Calculated properties

Calculations on the (1 1 0) face of K2NiF4-type Sr2MnO4 (half a layer of O termination above Sr2MnO2) with r²SCAN+U yield a surface energy of 1.1 J/m².
Calculations on the (3 1 0) face of SbS2 [C2/m] (S termination above Sb) with r²SCAN+rVV10 yield a surface energy of 0.3 J/m².
Calculations on the (0001) face of α-Fe2O3 (Fe termination above 3 O) with r²SCAN+U yield a surface energy of 1.4 J/m². In the lab, Fe2O3 (R-3c) shows a mean surface energy of 1.35 J/m² (300 K).
Calculations on the (1 1 1) face of CrIr3 [Pm-3m] (CrIr3 termination above CrIr3) with DFT (r2SCAN) yield a surface energy of 2.6 J/m².
With r²SCAN+rVV10, we obtain for the (0 0 1) face of MnInAlSe4 [I-4] (half a layer of Al termination above 2 Se) a surface energy of 0.8 J/m².
With DFT (r2SCAN), we obtain for the (0 0 1) face of Nb2CoSi2 [Immm] (Nb termination above CoSi2) a surface energy of 3.1 J/m².
With DFT (r2SCAN), we obtain for the (131) surface of CaMg5Se6 [C2/m] (ending in CaMg5Se5 over Se) a surface energy of 0.4 J/m².
Calculations on the (1 0 1) face of MgRh4 [I4/m] (half a layer of Mg termination above Rh) with DFT (r2SCAN) yield a surface energy of 2.2 J/m².